Crystal & Space group & System & Theory & Remark & Result \\
\hline
Mo$_{2}$WRu$_{4}$Co & No. 12 & pressure: 10 GPa & GGA-PBEsol & - & volume 13.3 Å³ per atom \\
HgCd$_{3}$SeTe$_{3}$ & No. 8 & - & r²SCAN & - & theoretical energy gap 0.51 eV \\
C$_{14}$H$_{10}$P$_{4}$ & No. 2 & - & r²SCAN+D3(BJ) & - & formation energy per atom 0.07 eV per atom \\
Gd$_{2}$C (digadolinium carbide) & No. 166 & under uniaxial strain of -3% in the [0001] direction, other dimensions fixed & HSE06 & - & theoretical energy gap 0.00 eV \\
In4BiAs2Sb & P-4m2 & - & HSE06 & doubtful: it includes the strain energy of another functional's geometry & formation energy per atom -0.22 eV per atom \\
SrBaZrVO$_{6}$ & No. 216 & - & TPSS & - & density of electronic states g(E) within roughly 0.2 eV on either side of the Fermi level 0.322 states/eV per atom; spin polarization near the Fermi level 99.76 %; largest single-site spin moment (m$_{max}$) 0.908 μ_B \\
CaAg$_{2}$Se$_{4}$ & No. 88 & pressure: 2 GPa & r²SCAN & - & cell length a 7.264 angstrom; unit-cell parameter c 12.48 angstrom; mass density 5.767 g/cm3; mean nearest-neighbour distance 2.561 angstrom; minimum first-shell distance around Ag 2.487 angstrom; distance from silver to the furthest atom in its first coordination sphere 2.511 angstrom \\
ScTaMoIr & F-43m & - & GGA-PBEsol & - & stiffness matrix element C44 79.35 GPa; VRH Poisson's ratio 0.317; longitudinal acoustic velocity (polycrystalline average) 5.025 km/s; speed of sound (shear waves, polycrystal) 2.599 km/s; elastic-constant Debye temperature T$_{D}$ 342.8 K \\